Simulation summary

| Compound | Space group | Theory | Result |
|---|---|---|---|
| La2ScIr4Si3 | P-4m2 | DFT-r2SCAN | plasma frequency ω_p 3.44 eV; root mean square (RMS) electron velocity on the Fermi surface 4.22 ×10⁵ m/s; bulk resistivity × electron mean free path 18.4 ×10⁻¹⁶ Ω m²; min. plasma freq. 3.09 eV; highest plasma frequency ω_p in any direction 3.60 eV; ρλ product along the best axis 16.1 ×10⁻¹⁶ Ω m² |
| monoclinic GeVTe6 | C2/m | DFT-HSE06 | calculated bandgap 0.4 eV |